First-principles data

Q: What does r2SCAN+U give for Fr3VCl6·4H2O (Immm)?
A: The effective density of valence states at 300 K is 5.1e+20 per cm³, the distance to the next valence band of its spin is 0.00 eV and the distance to the valence top of the other spin is 0.80 eV.

Task: estimate the r2SCAN result for the Mössbauer hyperfine parameters of 119Sn in monoclinic Gd8 O8 Sn3 (#12).
Answer: mean isomer shift against CaSnO3 or SnO2 2.07 mm/s

Task: estimate the r2SCAN+rVV10 result for tetragonal Ba2 Bi1 Ca2 N1 Sb1 (#107).
Answer: electrons per atom (filled shells, Sb 5s) 1.8, band centre from the Fermi level (filled shells, Sb 5s) -7.78 eV, electrons per atom (filled shells, Sb 5p) 4.7, band centre from the Fermi level (filled shells, Sb 5p) -0.85 eV, electrons per atom (filled shells, N 2p) 4.7 and band centre from the Fermi level (filled shells, N 2p) -0.84 eV

Task: estimate the r2SCAN result for EuSeO4 (Cmcm).
Answer: field gradient Vzz (Eu) -20.5 ×10²¹ V/m², field gradient's asymmetry (Eu) 0.04, quadrupole coupling size (Eu) 449 MHz, highest NQR line (Eu) 135 MHz, field gradient Vzz (Se) -1.52 ×10²¹ V/m² and field gradient's asymmetry (Se) 0.28